compound; space group; method; result
NaPd3H2; Cmmm; r2SCAN meta-GGA; "min. optical phonon freq. (Γ point) -52 cm⁻¹; highest Γ-point phonon frequency without LO–TO splitting 918 cm⁻¹"
beta-zirconium nitride bromide; -; r²SCAN+rVV10; "mass density 5.48 g/cm^3; decomposition energy (negative if stable) -190 meV/atom; cohesive energy per atom 6.03 eV per atom"
ScPtGa; Pnma, no. 62; r²SCAN+rVV10; average volume per atom 17.1 A^3/atom
TlMgCl3 (thallium magnesium chloride); Pm-3m, no. 221; r2SCAN meta-GGA; ε_elec from r2SCAN 3.55